1. Heusler FeCo2Ga, +0.8% biaxial strain in the (001) plane: LDA magnetic moment per atom 1.27 Bohr magnetons per atom [expt.: unstrained FeCo2Ga (Fm-3m): saturation moment per atom 1.3 μB (low temperature compared to Tc, SQUID magnetometry)]
2. Co3Al [Fm-3m]: MVS magnetic moment per atom 1.19 Bohr magnetons per atom
3. Sc6Co3InGa2 [Cmmm]: PBEsol magnetic moment per atom 0.15 Bohr magnetons per atom
4. CaMn3O6 [R3]: r2SCAN50 magnetic moment per atom 0.10 Bohr magnetons per atom
5. NiRu [P4/mmm], on the lattice of NiPt: r2SCAN (remark: doubtful) magnetic moment per atom 1.35 Bohr magnetons per atom
6. Sr2Cr3As2O2 [I-4m2], at 12 GPa: HISS magnetic moment per atom 0.33 Bohr magnetons per atom
7. Fe3Ir4Ga [P4/mmm]: HSE06 magnetic moment per atom 1.71 Bohr magnetons per atom
8. CaCo2O6 [P-31m]: r2SCAN+rVV10 magnetic moment per atom 0.44 Bohr magnetons per atom
9. VRuIrGa [F-43m], at 4.5 GPa: HSE06 magnetic moment per atom 0.25 Bohr magnetons per atom
10. FeGa [Cmcm]: r2SCAN (remark: not the ground state) magnetic moment per atom 1.16 Bohr magnetons per atom
11. CaCoPtO6 [P312], on the lattice of CaIrPtO6: PBEsol+SOC magnetic moment per atom 0.28 Bohr magnetons per atom
12. NaNiO2 [P21/c], +4.5% shear strain between [100] and [010]: HSE12s magnetic moment per atom 0.25 Bohr magnetons per atom